DFT results

* F diffusion along the Σ3 (110) twist grain boundary in bcc Mo: RPBE (remark: the same calculation in r2SCAN missed its lab check) activation energy including any defect formation (along [1-12]) 0.70 eV, activation energy including any defect formation (along [1-1-1]) 0.79 eV, activation energy in the easiest direction minus the bulk's -0.01 eV, activation energy in the easiest direction minus the bulk's, plus the segregation energy -0.70 eV
* Al diffusion along the Σ9 (221)[1-10] symmetric tilt grain boundary in fcc Rh: PBEsol (remark: the same calculation in r2SCAN missed its lab check) activation energy including any defect formation (along [1-10]) 1.79 eV, activation energy including any defect formation (along [11-4]) 2.38 eV, activation energy in the easiest direction minus the bulk's -2.02 eV, activation energy in the easiest direction minus the bulk's, plus the segregation energy -2.11 eV
* Cl diffusion along the coincidence interface of Cu(111) with Ta-terminated rock-salt TaN(111), 13:9 lattice match, 13.9° rotation, strains of -2.3% and -2.3% in TaN: PBEsol (remark: the same calculation in r2SCAN missed its lab check; an idealized interface) activation energy including any defect formation (along [-101]) 2.06 eV, activation energy including any defect formation (along [1-21]) 2.06 eV, activation energy in the easiest direction minus the bulk's 0.46 eV, activation energy in the easiest direction minus the bulk's, plus the segregation energy -0.52 eV
* Cu diffusion along the Σ7 (0001) twist grain boundary in hcp Ru: RPBE (remark: the same calculation in r2SCAN missed its lab check) activation energy including any defect formation (along [3-1-20]) 3.20 eV, activation energy including any defect formation (along [-15-40]) 3.20 eV, activation energy in the easiest direction minus the bulk's -1.23 eV, activation energy in the easiest direction minus the bulk's, plus the segregation energy -1.78 eV
* Mo interface diffusion at the Rh(111) ∥ α-Al2O3(0001) CSL interface (Al-terminated), 3:1 lattice match, 30° rotation, strains of -2.2% and -2.2% in Al2O3: RPBE (remark: the same calculation in r2SCAN missed its lab check; an idealized interface; the cell's two interfaces act on each other across the thin layer) activation energy including any defect formation (along [-101]) 2.47 eV, activation energy including any defect formation (along [1-21]) 2.47 eV, activation energy in the easiest direction minus the bulk's -1.21 eV, activation energy in the easiest direction minus the bulk's, plus the segregation energy -1.50 eV
* Si diffusion along the Σ5 (310)[001] symmetric tilt grain boundary in fcc Ir: RPBE (remark: the same calculation in r2SCAN missed its lab check) activation energy including any defect formation (along [001]) 1.81 eV, activation energy including any defect formation (along [1-30]) 1.99 eV, activation energy in the easiest direction minus the bulk's -1.18 eV, activation energy in the easiest direction minus the bulk's, plus the segregation energy -2.07 eV
* H diffusing along the (10-11)[1-210] STGB of hcp Ti: RPBE (remark: the same calculation in r2SCAN missed its lab check) activation energy including any defect formation (along [1-210]) 0.37 eV, activation energy including any defect formation (along [10-1-2]) 0.51 eV, activation energy in the easiest direction minus the bulk's -0.10 eV, activation energy in the easiest direction minus the bulk's, plus the segregation energy -0.19 eV
* Ag diffusion along the coincidence interface of Cu(111) with O-terminated α-quartz SiO2(0001), 4:1 lattice match, 0° rotation, strains of 2.8% and 2.8% in SiO2: PBEsol (remark: the same calculation in r2SCAN missed its lab check; an idealized interface) activation energy including any defect formation (along [-101]) 1.49 eV, activation energy including any defect formation (along [1-21]) 1.49 eV, activation energy in the easiest direction minus the bulk's -0.43 eV, activation energy in the easiest direction minus the bulk's, plus the segregation energy -0.85 eV